Simulation summary

HSE06 hybrid DFT predicts that interstitial H in a heterostructure of monoclinic HfO<sub>2</sub>(010) between Mo(110) electrodes (host: monoclinic HfO<sub>2</sub>, distance from electrode surface plane: 3.5 Å at interface 1, defects per unit area: 9.4×10¹³ cm⁻²) (remark: one site in one model; the defect moves or rebonds away from this site; only its sign was checked against measurements) has a ΔΦ<sub>B</sub>,n (> 0 when the effective work function increases) of -0.10 eV.